ZnAu₄Ca₂Si₃ in P4̄m2
functional: r²SCAN
interband contribution to ε2 at 0.5 eV: 59
interband contribution to ε2 at 0.75 eV: 33
interband contribution to ε2 at 1 eV: 19
interband contribution to ε2 at 1.25 eV: 16
interband contribution to ε2 at 1.5 eV: 15
interband contribution to ε2 at 2 eV: 14

ZnTiHf in P4/nmm
functional: r²SCAN
interband contribution to ε2 at 3 eV: 19
interband contribution to ε2 at 5 eV: 8.2

Y₃Si₄ in Cmcm
functional: r²SCAN
interband contribution to ε2 at 3 eV: 16
interband contribution to ε2 at 5 eV: 9.6

Al₂Nb₃ in P4/mbm
functional: r²SCAN
interband contribution to ε2 at 3 eV: 17
interband contribution to ε2 at 5 eV: 9.6

RuCoMnSb in F4̄3m
functional: r²SCAN
interband contribution to ε2 at 3 eV: 18
interband contribution to ε2 at 5 eV: 6.9

IrMg₃Sc₃Ge₂ in P6̄2m
functional: r²SCAN
interband contribution to ε2 at 0.5 eV: 43
interband contribution to ε2 at 0.75 eV: 34
interband contribution to ε2 at 1 eV: 27
interband contribution to ε2 at 1.25 eV: 17
interband contribution to ε2 at 1.5 eV: 25
interband contribution to ε2 at 2 eV: 11

InSbS₂ in R3̄m
functional: r2SCAN+rVV10
interband contribution to ε2 at 3 eV: 11
interband contribution to ε2 at 5 eV: 8.8

Rh₆Ce₂P in Fm3̄m
functional: r²SCAN
interband contribution to ε2 at 0.5 eV: 61
interband contribution to ε2 at 0.75 eV: 48
interband contribution to ε2 at 1 eV: 32
interband contribution to ε2 at 1.25 eV: 22
interband contribution to ε2 at 1.5 eV: 23
interband contribution to ε2 at 2 eV: 22

Sc5SbSe4 in Immm
functional: r²SCAN
interband contribution to ε2 at 0.5 eV: 23
interband contribution to ε2 at 0.75 eV: 7.4
interband contribution to ε2 at 1 eV: 4.3
interband contribution to ε2 at 1.25 eV: 3.3
interband contribution to ε2 at 1.5 eV: 3.8
interband contribution to ε2 at 2 eV: 3.7

Zn₂IrMgLa in Imm2
functional: r²SCAN
interband contribution to ε2 at 0.5 eV: 83
interband contribution to ε2 at 0.75 eV: 77
interband contribution to ε2 at 1 eV: 44
interband contribution to ε2 at 1.25 eV: 29
interband contribution to ε2 at 1.5 eV: 24
interband contribution to ε2 at 2 eV: 15

InZn₃Ca₂ in Fmmm
functional: r²SCAN
interband contribution to ε2 at 0.5 eV: 37
interband contribution to ε2 at 0.75 eV: 25
interband contribution to ε2 at 1 eV: 28
interband contribution to ε2 at 1.25 eV: 32
interband contribution to ε2 at 1.5 eV: 24
interband contribution to ε2 at 2 eV: 8.8

Ba2LaTeO6 in I4/m
functional: r²SCAN
interband contribution to ε2 at 3 eV: 0.96
interband contribution to ε2 at 5 eV: 0.53

MoTiS₃ in P2₁/m
functional: r²SCAN
interband contribution to ε2 at 0.5 eV: 36
interband contribution to ε2 at 0.75 eV: 25
interband contribution to ε2 at 1 eV: 20
interband contribution to ε2 at 1.25 eV: 14
interband contribution to ε2 at 1.5 eV: 11
interband contribution to ε2 at 2 eV: 8.9

In₄Pd₄Y₃ in Immm
functional: r²SCAN
interband contribution to ε2 at 3 eV: 10
interband contribution to ε2 at 5 eV: 5.5

NbFe4P2 in P42/mnm
functional: r²SCAN
interband contribution to ε2 at 3 eV: 16
interband contribution to ε2 at 5 eV: 9.3

GaCuPdRh in F4̄3m
functional: r²SCAN
interband contribution to ε2 at 0.5 eV: 13
interband contribution to ε2 at 0.75 eV: 22
interband contribution to ε2 at 1 eV: 27
interband contribution to ε2 at 1.25 eV: 26
interband contribution to ε2 at 1.5 eV: 26
interband contribution to ε2 at 2 eV: 19

GaIn₄Mg₄ in I4/mmm
functional: r²SCAN
interband contribution to ε2 at 0.5 eV: 165
interband contribution to ε2 at 0.75 eV: 116
interband contribution to ε2 at 1 eV: 84
interband contribution to ε2 at 1.25 eV: 57
interband contribution to ε2 at 1.5 eV: 34
interband contribution to ε2 at 2 eV: 15

SrMgPt2Al in I-4m2
functional: r²SCAN
interband contribution to ε2 at 3 eV: 8.6
interband contribution to ε2 at 5 eV: 3.8

Al₄Au₂Zr₃ in C2/m
functional: r²SCAN
interband contribution to ε2 at 3 eV: 13
interband contribution to ε2 at 5 eV: 12

Pd₈NbTa₂ in C2/m
functional: r²SCAN
interband contribution to ε2 at 3 eV: 23
interband contribution to ε2 at 5 eV: 10

PdSrP in P2₁3
functional: r²SCAN
interband contribution to ε2 at 0.5 eV: 44
interband contribution to ε2 at 0.75 eV: 50
interband contribution to ε2 at 1 eV: 27
interband contribution to ε2 at 1.25 eV: 8.0
interband contribution to ε2 at 1.5 eV: 4.0
interband contribution to ε2 at 2 eV: 14

DyPdSb in P63mc
functional: r²SCAN
interband contribution to ε2 at 3 eV: 15
interband contribution to ε2 at 5 eV: 11

Heusler InHfPd₂
functional: r²SCAN
interband contribution to ε2 at 0.5 eV: 44
interband contribution to ε2 at 0.75 eV: 33
interband contribution to ε2 at 1 eV: 44
interband contribution to ε2 at 1.25 eV: 28
interband contribution to ε2 at 1.5 eV: 16
interband contribution to ε2 at 2 eV: 7.1

PdCrZr₂ in P4/mmm
functional: r²SCAN
interband contribution to ε2 at 0.5 eV: 42
interband contribution to ε2 at 0.75 eV: 29
interband contribution to ε2 at 1 eV: 38
interband contribution to ε2 at 1.25 eV: 31
interband contribution to ε2 at 1.5 eV: 26
interband contribution to ε2 at 2 eV: 22